Simulation summary

PBEsol gives AgCo₃Ru (No. 160) (at 4 GPa) a density of states within about 0.2 eV of the Fermi level of 1.155 states/eV per atom, a spin polarisation near the Fermi level of -33.98 % and a largest spin moment on one atom of 1.673 μB.
PBEsol gives Cd2Si2SbPAs2 (C2) a volume of 24 Å³/atom.